{"formula": "amorphous oxide with a metal composition of In:Ga:Zn = 2:1:2", "case": "Zn atom (bonded to 4 O; 3.40 Å from the defect) at an O vacancy (charge 0; the missing O was bonded to 2 In and 1 Ga; nearest metals In at 1.5 Å, In at 2.0 Å, Ga at 2.1 Å, Ga at 3.2 Å and Zn at 3.4 Å)", "xc": "DFT-r2SCAN", "remark": "such values missed their lab check; a learned potential made the glass", "⁶⁷Zn NQCC (C_Q) [MHz]": 9.2, "electric-field-gradient (EFG) asymmetry η": 0.73}
{"formula": "free-standing (101)-oriented anatase TiO₂ film (I41/amd, 6 cation layers thick)", "case": "2×1 cell, bare, doped with 1 N for O and 1 F for O per 39 Å² cell, dopants in the middle layers", "xc": "one-shot HSE06 on r²SCAN+rVV10 orbitals and geometries", "remark": "not checked against measurements", "E_sol(N), HF and NH₃ consumed, H₂O released [eV per N]": 1.429}
{"formula": "gas-phase fragmentation SnF(hmds) → SnF + hmds", "case": "hmds: bis(trimethylsilyl)amido", "xc": "ωB97M-V//ωB97X-D3(BJ)", "remark": "not checked against measurements", "bond dissociation energy (BDE) at 0 K [eV]": 3.57}
{"formula": "hexagonal titanium silicon carbide", "sg": "#194", "case": "point defect Cd_Ti, the lowest of the inequivalent sites", "xc": "RPBE on r²SCAN geometries", "remark": "not checked against measurements", "dissolution energy of Cd with elemental bulk Cd and Ti as reference states [eV]": 4.46}
{"formula": "unpassivated Ge(100) reconstructed into asymmetric dimers with p(2×2) periodicity", "case": "band of the scissor of CH2 bonded to C and N (mixed with the antisymmetric deformation of CH3 bonded to N; antisymmetric deformation of CH3 bonded to C; 4 modes per cell) at the reacting site after the step Hf(NEtMe)4 → Hf(NEtMe)3* + NEtMe*, 1.3 nm² cell", "xc": "r²SCAN+rVV10", "remark": "the product may have lower forms", "intensity-weighted mean harmonic frequency [cm⁻¹]": 1475, "ω_harm (D in place of H) [cm⁻¹]": 1080}
{"formula": "orthorhombic AlZr", "sg": "#63", "case": "(Cᵢ + V_Zr) complex, in a hole beside the vacant site", "xc": "DFT-r2SCAN", "defect relaxation volume (192-site supercell) [Å³]": -2.0, "shortest defect–Al distance [Å]": 2.05, "separation between the C defect and the vacancy center [Å]": 3.78}
{"formula": "amorphous oxide with a metal composition of In:Ga:Zn = 1:3:6", "case": "O atom (bonded to 1 In and 3 Zn; 3.08 Å from the defect) at an O vacancy with one H 3.6 Å away (charge -1; as H on metal; the missing O was bonded to 4 Zn; the metals nearest to the vacant site are Zn at 1.6 Å, In at 1.6 Å, Zn at 1.9 Å, Zn at 3.3 Å and Zn at 3.5 Å)", "xc": "LAK on r²SCAN geometries", "remark": "such values missed their lab check; a learned potential made the glass; metals trap two of the electrons, and in HSE06 such forms are almost never as stable as charge +1; the sign means little, as η is near 1", "oxygen-17 quadrupolar coupling C_Q [MHz]": 1.20}
{"formula": "stack of 5 MoSe₂ monolayers in AbA BcB CaC BcB AbA order", "case": "sites lettered from the bottom, anions in capitals", "xc": "DFT (LDA)", "remark": "not checked against measurements", "perpendicular separation of neighbouring atomic planes across the gap between layers 1 and 2 from the bottom [Å]": 3.038, "perpendicular separation of neighbouring atomic planes across the gap between layers 2 and 3 from the bottom [Å]": 3.046, "perpendicular separation of neighbouring atomic planes across the gap between layers 3 and 4 from the bottom [Å]": 3.046, "perpendicular separation of neighbouring atomic planes across the gap between layers 4 and 5 from the bottom [Å]": 3.038}
{"formula": "F-doped amorphous In-Zn-O (one F_O, In:Zn = 2:1)", "case": "mean over sites", "xc": "DD-PBE0", "remark": "a learned potential made the glass; not checked against measurements; the sites that gave a value needn't be typical; some of the neutral vacancies are shallow in r2SCAN, and may ionise in a larger cell", "Fermi level, counted upwards from the conduction band minimum, at which the ion takes two electrons and parts into a neutral O vacancy and a distant ion (charge +1) [eV]": 0.59}
{"formula": "m-hafnium oxide", "case": "(In_Hf + N_O) complex, charge +3, spin 1/2, on the O site with 3 Hf at a mean 2.08 Å, about C1 symmetry, nucleus: Hf with 7 O at 2.03 to 2.31 Å, 3.1 Å from the atom with the most spin", "xc": "DFT-HSE06", "N↑ − N↓ in the atom's Voronoi cell [electrons]": 0.009, "N_s↑ − N_s↓ in the atom's PAW sphere [electrons]": 0.001, "PAW-sphere p spin population of the atom [electrons]": 0.001, "d-orbital spin population in the atom's PAW sphere [electrons]": 0.006}
{"formula": "AlH(CH3)2 adsorbed on Al/Ir-terminated IrAl(110) precovered with 2.9 CH2CHCH2 per nm²", "case": "1.02 nm² cell", "xc": "rev-vdW-DF2", "remark": "this method missed its lab check on clean surfaces", "E_ads (negative if bound) [eV]": -2.85}
{"formula": "gas-phase dissociative ionization e⁻ + BMe3(NHMe2) → BMe3 + HNMe2⁺ + 2 e⁻", "xc": "B2GP-PLYP-D3(BJ)//ωB97X-D3(BJ)", "remark": "not checked against measurements", "thermochemical threshold at 0 K [eV]": 8.90}